First-principles data

Q: What does G0W0@r2SCAN (with r2SCAN's spin-orbit coupling added) give for Rb2Ba6Sb5HO (I4/mcm)?
A: The computed minimum direct band gap (G0W0+SOC) is 1.95 eV and the lowest direct bandgap relative to the fundamental bandgap (one-shot GW with spin-orbit interaction) is 0.11 eV.

Task: estimate the r²SCAN result for Hf$_2$N$_2$Ni (#164).
Answer: atomic volume 14 Å³/atom

Q: What does r2SCAN0 give for BaHf$_7$IrO$_{16}$ (#1)?
A: The computed E$_g$ (direct) is 3.83 eV, the theoretical density is 9.61 g/cm^3 and the energy relative to competing phases is 135 meV per atom.

Task: estimate the PBEsol's harmonic phonons result for MgAl2O4 spinel (Fd-3m).
Answer: zero-point renormalization of the band gap at fixed lattice parameters -640 meV and band gap renormalization at 300 K (fixed lattice) -713 meV

Q: What does LDA give for antimony arsenide(0001) surface (#160)?
A: The surface energy per unit area is 0.4 J/m2.

Task: estimate the the study of adsorption in HSE06+D4 (starting from r2SCAN's structures) result for ordered Zr$_{0.25}$Ti$_{0.75}$N(201) surface (#65).
Answer: E$_{ads}$(H) from HSE06+D4 -0.20 eV, E$_{ads}$(Cl) from HSE06+D4 -2.37 eV and difference in adsorption energies ΔE$_{ads}$(H) − ΔE$_{ads}$(Cl) from D4-corrected HSE06 2.17 eV

Task: estimate the r²SCAN result for Cu$_8$Ga$_7$O$_{16}$Tc (#1) (remark: the magnetic order is undecided).
Answer: magnetic moment per atom 0.1 Bohr magnetons per atom

Q: What does BEEF-vdW against the same mixture relaxed again give for C$_3$Hf$_2$Ta$_2$ (#166) (compare: mixture)?
A: The formation energy from competing phases (BEEF-vdW) is 3 meV per atom.